First-principles data

Calculations on Au on the Mg site in Li$_2$MgBr$_4$ (Cmmm) (1 in 8) with DFT (r2SCAN) yield a cell spin magnetic moment of 1 μB and a largest single-site spin moment (m$_{max}$) of 0.400 μB.

Calculations on Cu$_2$HPS$_4$ (P1) with WC (remark: doubtful: it includes the strain energy of another functional's geometry) yield a ΔH$_f$ of -0.26 eV atom⁻¹.

With DFT (PBEsol), we obtain for the (001) surface of Ti2Cr2C3 (C2/m) (14.4 Å film) a calculated E$_{gap}$ of 0.00 eV.

With GLLB-SC, we obtain for Mo$_3$Se$_4$Te$_2$ (Cm) a calculated E$_{gap}$ of 1.31 eV.

With DFT (PBEsol), we obtain for a (110) slab of Zr$_5$Fe$_4$Co (P4/mmm) (8.9 Å film) a work function Φ of 4.12 eV.

With hybrid DFT (HSE06), we obtain for a neutral La vacancy in La2WO6 (P21/c) (36-atom cell, from the pure elements) a formation enthalpy of 13.11 eV.

Calculations on Zr4Cr2Ti5Mn (Amm2) with HISS yield a calculated E$_{gap}$ of 0.00 eV.

Calculations on a (110) slab of MnNi$_3$Ga (C2/c) (7.8 Å film) with hybrid DFT (HSE06) yield a net magnetic moment μ of 1.16 μB/atom.